Computed values

Pt5Fe4Mn in P2/m, no. 10 by DFT (PBE) (remark: not the ground state; doubtful: it includes the strain energy of another functional's geometry) => formation enthalpy -0.2 eV/atom
Fe2PtPd in P4/mmm by MACE-MPA-0 (machine-learned potential) (remark: without LO-TO splitting) => top zone-centre optical mode 231 cm⁻¹
Sb3AgSn in Cm by DFT (PBEsol) => cell volume per atom 24 Å³ per atom
WHfO5 in Pmc2_1, no. 26 by PET-OMAD-S (machine-learned potential) => cell volume per atom 17 Å³ per atom
PbMg2PBr3 in P4/mmm, no. 123 by DFT (LDA) => D(E) averaged from about 0.2 eV below to about 0.2 eV above EF 0.133 states/eV per atom
Al2GaAs3 in P3m1, no. 156, -1.6% uniaxial strain along [1-100] by DFT (PBEsol) => cell volume per atom 23 Å³ per atom
ZnCuO2 in R3m, no. 160 by DFT (PBE) => density 5.539 g/cc, ⟨dNN⟩ 1.969 Å, cell length a 3.236 Å, lattice constant c 15.96 Å, average of the 4 shortest interatomic distances from the Cu site 1.984 Å
Bi2Pb2Ba in P-3m1, no. 164 by DFT (LDA) => density 8.813 g/cc, ⟨dNN⟩ 3.219 Å, cell length a 5.565 Å, lattice constant c 6.813 Å, average of the 4 shortest interatomic distances from the Pb site 3.207 Å
Sc2Ge2Te5 in P3m1, no. 156 by rev-vdW-DF2 => cell volume per atom 29 Å³ per atom
Ag4Se3 in R-3m, no. 166 by DFT (PBEsol) => cell length a 4.027 Å, lattice constant c 29.99 Å, density 7.907 g/cc, ⟨dNN⟩ 2.696 Å
K3Na3Cu6As4 in Cm, -1.5% biaxial strain in the (001) plane by DFT (PBEsol) (remark: doubtful) => CBM effective mass 0.31 m₀
NiPtGe2 in Pmn2_1, no. 31 by DFT (PBEsol) => D(E) averaged from about 0.2 eV below to about 0.2 eV above EF 0.323 states/eV per atom